Formula	Symmetry	Case	Functional	Result
Ta₃InS₆	P-62m, hexagonal	-	r²SCAN+rVV10	volume 22 Å³ per atom
TcNiAsO₇	P-3, trigonal	-	r²SCAN+U+rVV10	shear modulus 46 GPa; Young's modulus 113 GPa
copper(I) vanadate (Cu₃VO₄)	I-42m, tetragonal	-	r²SCAN+rVV10	formation energy -1.4 eV per atom
Ba2BiAlSeS4	Pnma	(100) surface	r²SCAN+rVV10	surface energy 0.5 J/m²